First-principles data

crystal & space group & functional & remark & result \\
\hline
MgCu2SiTeSe3 & Cm, #8 & DFT-r2SCAN & signs depend on the cell's orientation & EO coefficient r11 -0.86 pm/V; EO coefficient r33 -0.86 pm/V; EO coefficient r21 -0.75 pm/V; EO coefficient r62 -0.74 pm/V \\
Al17O21N3 & P1 & DFT-r2SCAN & signs depend on the cell's orientation & EO coefficient r31 -0.09 pm/V; EO coefficient r53 -0.08 pm/V; EO coefficient r22 -0.07 pm/V; EO coefficient r62 0.05 pm/V; EO coefficient r43 0.03 pm/V; EO coefficient r11 -0.02 pm/V \\
SnAg2BaSe3S & P1, #1 & r2SCAN and r2SCAN+rVV10 & signs depend on the cell's orientation & EO coefficient r51 0.72 pm/V; EO coefficient r63 0.53 pm/V; EO coefficient r42 -0.53 pm/V; EO coefficient r41 0.41 pm/V; EO coefficient r61 0.35 pm/V; EO coefficient r52 0.01 pm/V \\
magnesium zinc selenide MgZnSe2 & Pmn21, #31 & r2SCAN and r2SCAN+rVV10 & signs depend on the cell's orientation & EO coefficient r13 1.66 pm/V; EO coefficient r51 1.47 pm/V; EO coefficient r23 -1.29 pm/V; EO coefficient r42 -1.26 pm/V; EO coefficient r33 0.05 pm/V \\
strontium gallium aluminum sulfide Sr2GaAlS5 & Cmc21, #36 & DFT-r2SCAN & signs depend on the cell's orientation & EO coefficient r13 1.35 pm/V; EO coefficient r51 0.96 pm/V; EO coefficient r42 -0.89 pm/V; EO coefficient r23 0.39 pm/V; EO coefficient r33 0.36 pm/V \\
SrLi2GeS4 & I-42m, #121 & DFT-r2SCAN & signs depend on the cell's orientation & EO coefficient r63 1.71 pm/V; EO coefficient r41 1.42 pm/V \\
AlBaBO4 & Cm, #8 & DFT-r2SCAN & signs depend on the cell's orientation & EO coefficient r51 -2.21 pm/V; EO coefficient r13 -1.86 pm/V; EO coefficient r31 -1.81 pm/V; EO coefficient r53 -0.99 pm/V \\
bismuth scandate & R3m, #160 & DFT-r2SCAN & signs depend on the cell's orientation & EO coefficient r33 7.17 pm/V; EO coefficient r51 4.59 pm/V; EO coefficient r13 3.87 pm/V; EO coefficient r22 1.15 pm/V \\
Zn2GeSiN4 & I-4, #82 & DFT-r2SCAN & signs depend on the cell's orientation & EO coefficient r41 -0.43 pm/V; EO coefficient r63 -0.41 pm/V; EO coefficient r51 0.16 pm/V; EO coefficient r13 0.12 pm/V \\
BiBa4AsO & I4mm, #107 & r2SCAN and r2SCAN+rVV10 & signs depend on the cell's orientation & EO coefficient r33 -5.23 pm/V; EO coefficient r51 4.16 pm/V; EO coefficient r13 3.33 pm/V \\
TbKGeS4 & P21, #4 & r2SCAN and r2SCAN+rVV10 & signs depend on the cell's orientation & EO coefficient r63 -0.23 pm/V; EO coefficient r41 -0.04 pm/V \\
Zn4B6O12Te & I-43m, #217 & DFT-r2SCAN & signs depend on the cell's orientation & EO coefficient r41 0.25 pm/V \\